First-principles data

compound  space group  method  states at the Fermi level per eV per atom of its element (La 5d)  states at the Fermi level per eV per atom of its element (La 4f)  states at the Fermi level per eV per atom of its element (Si 3p)  states at the Fermi level per eV per atom of its element (P 3p)
La₂SiP₄  No. 11  DFT (r2SCAN)  0.074  0.030  0.020  0.19